compound & symmetry & system & method & remark & result \\
\hline
Ti₄NbMo₃C₄ (titanium niobium molybdenum carbide) & R3m & - & r2SCAN+D3(BJ)-ATM & - & N(E) within ~0.4 eV of E_F 0.750 states/eV per atom \\
intermetallic Y₂NiZn (110) & P4/mmm & 9.7 Å thick film & HISS & - & N(E) within ~0.2 eV of E_F 0.595 states/eV per atom \\
Ba2ZnNAs & P21/m & - & r2SCANh & - & theoretical band gap 1.47 eV \\
intermetallic AgAl₈ (110) & I4/mmm & 12.1 Å thick film & TM & doubtful: it includes the strain energy of another functional's geometry & specific surface energy 1.31 J/m^2 \\
Pb2SSe & I41/amd & - & DFT (LDA) & doubtful: it includes the strain energy of another functional's geometry & E_f -0.54 eV per atom \\
Rb2LiVBr6 & P-3m1 & neutral Rb vacancy, 30-atom cell & DFT-PBEsol & - & N(E) within ~0.4 eV of E_F 0.410 states/eV per atom; spin polarisation near the Fermi level 99.99 %; cell spin magnetic moment 5 Bohr magnetons; largest local spin magnetic moment μ_spin 1.605 Bohr magnetons \\
SrHOI & P6₃mc & - & r2SCAN+D4 & - & cell volume per atom 22.5 Å3/atom \\
ordered K₀.₅Na₀.₅TaS₃ & Cm & - & DFT-PBEsol & - & cell volume per atom 22.2 Å3/atom \\